Simulation summary

| Compound | Space group | Case | Theory | Remark | Result |
|---|---|---|---|---|---|
| B19 TiPd | Pmma | +1% uniaxial strain along [001] | r2SCAN | - | mean density of states in a window of roughly ±0.2 eV centred on E_F 1.019 states/eV per atom; mean magnitude of the group velocity on the Fermi surface 3.275 10⁵ m/s; total energy per atom referenced to zero strain 0.720 meV atom⁻¹; stress along the uniaxial loading direction (positive for tension) 1.738 GPa |
| Mo3Ru3Ga2 | R3m | - | PBEsol | doubtful: the average over energy may be far from the value at the Fermi level itself, and can even change the other way | mean density of states in a window of roughly ±0.2 eV centred on E_F 0.506 states/eV per atom |
| rhombohedral magnesium silver platinum silicide (MgAgPt₃Si) | R3m | - | r2SCAN+D3(BJ) | - | mean density of states in a window of roughly ±0.2 eV centred on E_F 0.279 states/eV per atom |
| Ti₂AlC MAX phase | - | +1.5% biaxial strain in the (10-10) plane | optPBE-vdW | - | mean density of states in a window of roughly ±0.2 eV centred on E_F 0.365 states/eV per atom; total energy per atom referenced to zero strain 6.020 meV atom⁻¹; average in-plane normal stress (+ tensile, − compressive) 4.480 GPa |
| monoclinic titanium niobium telluride (Ti₂NbTe₄) | C2/m | +1.5% biaxial strain in the (001) plane | r2SCAN | - | mean density of states in a window of roughly ±0.2 eV centred on E_F 0.642 states/eV per atom; near-E_F spin polarization 30.48 %; largest single-site spin moment (m_max) 0.704 μB |
| Sc3Au2Ga | P4/mmm | - | PBEsol | - | mean density of states in a window of roughly ±0.2 eV centred on E_F 0.675 states/eV per atom; Voigt–Reuss–Hill shear modulus 41.23 GPa; Young's modulus (Voigt–Reuss–Hill average) 109.4 GPa; elastic constant C11 138.2 GPa; elastic constant C12 86.56 GPa; elastic constant C13 90.34 GPa |
| tetragonal CaPt₂AlSn intermetallic | P4/nmm | +2% uniaxial strain along [110] | LDA | - | mean density of states in a window of roughly ±0.2 eV centred on E_F 0.553 states/eV per atom |
| tetragonal indium gallium arsenide (In₃GaAs₄) | I4/mmm | at 1.5 GPa | MN15-L | - | mean density of states in a window of roughly ±0.2 eV centred on E_F 0.535 states/eV per atom |
| tetragonal NbRu₂Al₃ intermetallic | P4/mmm | +3.38% shear strain between [001] and [100] | LDA | - | mean density of states in a window of roughly ±0.2 eV centred on E_F 0.716 states/eV per atom; total energy per atom referenced to zero strain 6.318 meV atom⁻¹; shearing stress 4.276 GPa |
| rhombohedral tantalum tungsten carbide (TaW₂C₂) | R3̄m | - | r2SCAN | - | mean density of states in a window of roughly ±0.2 eV centred on E_F 0.359 states/eV per atom |
| Hf2S | P63/mmc | +1.5% shear strain between [0001] and [11-20] | PBEsol | - | mean density of states in a window of roughly ±0.2 eV centred on E_F 0.457 states/eV per atom; total energy per atom referenced to zero strain 1.403 meV atom⁻¹; shearing stress 1.579 GPa |
| CrAg3 | Pm-3m | - | r2SCAN+rVV10 | - | mean density of states in a window of roughly ±0.2 eV centred on E_F 0.281 states/eV per atom; mean magnitude of the group velocity on the Fermi surface 8.680 10⁵ m/s; near-E_F spin polarization -26.01 %; largest single-site spin moment (m_max) 4.087 μB |
| hexagonal U₂Zr intermetallic | P6/mmm | - | PBEsol+SOC | - | mean density of states in a window of roughly ±0.2 eV centred on E_F 2.077 states/eV per atom |
| tetragonal Ta₄RuCo₄Ni intermetallic | P4/mmm | - | LDA | - | mean density of states in a window of roughly ±0.2 eV centred on E_F 1.215 states/eV per atom; near-E_F spin polarization 0.49 %; largest single-site spin moment (m_max) 0.446 μB |
| tetragonal magnesium iridium cobalt carbide (MgIr₂CoC) | P4/mmm | - | rev-vdW-DF2 | - | mean density of states in a window of roughly ±0.2 eV centred on E_F 0.630 states/eV per atom; near-E_F spin polarization 1.60 %; largest single-site spin moment (m_max) 0.385 μB |
| hexagonal Mn₄NiC₂As | P6̄m2 | -0.8% biaxial strain in the (11-20) plane | r2SCAN | - | mean density of states in a window of roughly ±0.2 eV centred on E_F 0.533 states/eV per atom; near-E_F spin polarization -35.29 %; largest single-site spin moment (m_max) 2.868 μB |
| rhombohedral niobium nitride (Nb₄N₃) | R3̄m | - | r2SCAN-L | - | mean density of states in a window of roughly ±0.2 eV centred on E_F 0.460 states/eV per atom |
| trigonal TaW₂Se₄Te₂ | P3m1 | - | LDA | - | mean density of states in a window of roughly ±0.2 eV centred on E_F 0.523 states/eV per atom |
| Ni3Cu3Ga2 | Pmmm | - | PBEsol | doubtful | mean density of states in a window of roughly ±0.2 eV centred on E_F 0.355 states/eV per atom |
| monoclinic palladium niobium telluride (PdNb₂Te₆) | C2/m | -4.5% uniaxial strain along [010], other dimensions held | vdW-DF-cx | - | mean density of states in a window of roughly ±0.2 eV centred on E_F 0.241 states/eV per atom |
| A15 Cr₃Pt | - | at 5 GPa | MN15-L | - | mean density of states in a window of roughly ±0.2 eV centred on E_F 1.307 states/eV per atom |
| tetragonal AgCuPS₄ | I4̄ | -1.5% biaxial strain in the (001) plane | PBEsol | - | mean density of states in a window of roughly ±0.2 eV centred on E_F 0.746 states/eV per atom; total energy per atom referenced to zero strain 1.315 meV atom⁻¹; average in-plane normal stress (+ tensile, − compressive) -0.475 GPa |
| monoclinic Co₃Pt₃Cu intermetallic | Cm | +2.25% shear strain between [001] and [010] | HSE06 | doubtful: the run may have ended in a false, metastable or unconverged electronic or spin state | mean density of states in a window of roughly ±0.2 eV centred on E_F 0.272 states/eV per atom; near-E_F spin polarization -11.31 %; largest single-site spin moment (m_max) 2.239 μB |
| tetragonal Cu₄AgAl₅ intermetallic | P4/mmm | +1.2% uniaxial strain along [110] | r2SCAN | - | mean density of states in a window of roughly ±0.2 eV centred on E_F 0.285 states/eV per atom |